Simulation summary

- orthorhombic ZnBeSe2 (Pmc2_1, No. 26): r2SCAN+rVV10 net spin moment 0.00 μB per atom
- orthorhombic Na2AgSb (Cmcm, No. 63): r²SCAN net spin moment 0.00 μB per atom
- rhombohedral Ge6SiTe7 (R-3, No. 148): r2SCAN+rVV10 net spin moment 0.00 μB per atom
- monoclinic CuV4O10 (C2/m, No. 12): r²SCAN (remark: the magnetic order is undecided) net spin moment 0.00 μB per atom
- trigonal rubidium aluminum tungstate (P-3m1, No. 164): r²SCAN net spin moment 0.00 μB per atom
- CsTa26Nb4S4 (I4/mmm): r²SCAN net spin moment 0.00 μB per atom
- orthorhombic ScInHfO5 (Pnma, No. 62): HSE net spin moment 0.00 μB per atom
- rhombohedral Sn2SbAs (R-3m, No. 166): r2SCAN+rVV10 net spin moment 0.00 μB per atom
- triclinic GdSnI8O23Cl (P1, No. 1): rev-vdW-DF2 (remark: the magnetic order is undecided) net spin moment 0.21 μB per atom
- trigonal Mg3Hf6N8 (P-3m1, No. 164): r²SCAN net spin moment 0.00 μB per atom
- monoclinic (H3O)Cd(HCl)BrClF (C2/m, No. 12): r2SCAN+rVV10 net spin moment 0.00 μB per atom
- Ti2FeCo3GaGe (P3m1): r²SCAN net spin moment 0.00 μB per atom
- rhombohedral CsZr4N5 (R-3m, No. 166): r²SCAN net spin moment 0.00 μB per atom
- hexagonal titanium phosphide (P6_3/mmc, No. 194): r²SCAN net spin moment 0.00 μB per atom
- hexagonal Ge2TeSe (P6_3mc, No. 186): r²SCAN net spin moment 0.00 μB per atom
- hexagonal tricopper arsenide (P6_3/mmc, No. 194): rev-vdW-DF2 net spin moment 0.00 μB per atom
- tetragonal copper(I) selenide (P4_32_12, No. 96): r²SCAN net spin moment 0.00 μB per atom
- rhombohedral Rb3Rh2I9 (R-3c, No. 167): vdW-DF-cx net spin moment 0.00 μB per atom
- monoclinic MgAu2SnO4 (C2/c, No. 15): HSE net spin moment 0.00 μB per atom
- orthorhombic Cs2SnSe3 (Pnma, No. 62): r²SCAN net spin moment 0.00 μB per atom
- triclinic Na4Mg3ZnH12 (P-1, No. 2): r²SCAN net spin moment 0.00 μB per atom
- Mg3PtSi4P8 (P-4): r²SCAN net spin moment 0.00 μB per atom
- GaGeAsO6 (P312): r2SCAN+rVV10 net spin moment 0.00 μB per atom
- tetragonal AgAu2TaTe4 (P-42c, No. 112): r2SCAN+rVV10 net spin moment 0.00 μB per atom
- Sc6InSe2S7 (C2/m): r²SCAN net spin moment 0.00 μB per atom
- orthorhombic Rb4Ta5W10N20 (Amm2, No. 38): r2SCAN+rVV10 net spin moment 0.00 μB per atom
- orthorhombic Hf3Ir4Si4 (Immm, No. 71): DFT-LDA net spin moment 0.00 μB per atom
- tetragonal Zr9Si7O32 (I-42m, No. 121): r²SCAN net spin moment 0.00 μB per atom
- tetragonal K2Mg2AsP (P4mm, No. 99): HSE net spin moment 0.00 μB per atom
- cubic Ba4Nb6O19 (I23, No. 197): r²SCAN net spin moment 0.00 μB per atom
- tetragonal ZnBeS2 (I-42d, No. 122): r²SCAN net spin moment 0.00 μB per atom
- orthorhombic Ni2GaSn (Pmn2_1, No. 31): r2SCAN+rVV10 net spin moment 0.00 μB per atom